First-principles data

As7Ba7CCu4LaO32 (Pm)
functional: r2SCAN+U
V/N: 16.7 Å3/atom